Simulation summary

CrO4Ti(010) surface (Cmmm, orthorhombic), 6.5 Å slab by DFT-PBE → max. atomic spin moment ms 2.050 μB
AlGa2In3Se3Te3, two-dimensional (2D) nanosheet by AM05 (remark: doubtful: it includes the strain energy of another functional's geometry) → mixing enthalpy ΔH_mix with respect to InGaSeTe and InAlSeTe in the same 2D structure -2.334 meV/atom
orthorhombic FTl (Pbcm, orthorhombic), two-dimensional (2D) nanosheet, thickness 1 layer by DFT (LDA) → ionization energy 6.0 eV
Ge3N8Si3 (C2, monoclinic) by DFT-PBE → avg. distance from Si to its 4 NNs 1.759 Å